Calculated properties

InZr (Cmcm) was studied in PBEsol, where its modulus of elasticity in shear equals 42 GPa and its Young's modulus equals 111 GPa.

Ba2Sc8In2Si2O3 (I4/mmm) was studied in r2SCAN, where its modulus of elasticity in shear equals 40 GPa and its Young's modulus equals 97 GPa.

Ir3Ge2 (Cmcm) was studied in r2SCAN, where its modulus of elasticity in shear equals 99 GPa and its Young's modulus equals 263 GPa.

PbI2 (Cccm) was studied in r²SCAN+rVV10, where its modulus of elasticity in shear equals 8 GPa and its Young's modulus equals 21 GPa. In the lab, PbI2 (CdI2 type, P-3m1) shows a shear modulus of 6.59 GPa (298 K, Hill average of single-crystal elastic constants, Brillouin scattering).

Within r2SCAN, BeZnTe₂ (R3m) is found to have a modulus of elasticity in shear of 32 GPa and a Young's modulus of 79 GPa.

WCaSr₂O₆ (P2₁/c) was studied in r2SCAN, where its modulus of elasticity in shear equals 65 GPa and its Young's modulus equals 167 GPa.

Within r2SCAN, ThSc₂CsTe₂ (P3̄m1) is found to have a modulus of elasticity in shear of 19 GPa and a Young's modulus of 49 GPa.

Within r²SCAN+D4, U₂GeSe (C2/c) is found to have a modulus of elasticity in shear of 44 GPa and a Young's modulus of 110 GPa.

Within r2SCAN, CaNa₃OF₃ (Pm3̄m) is found to have a modulus of elasticity in shear of 42 GPa and a Young's modulus of 106 GPa.

Within r2SCAN, CsAsSe₂ (C2/c) is found to have a modulus of elasticity in shear of 4 GPa and a Young's modulus of 10 GPa.

Cr2GeN (Cmcm) was studied in r2SCAN, where its modulus of elasticity in shear equals 82 GPa and its Young's modulus equals 209 GPa.

AlCuCa (Imma) was studied in r2SCAN, where its modulus of elasticity in shear equals 43 GPa and its Young's modulus equals 107 GPa.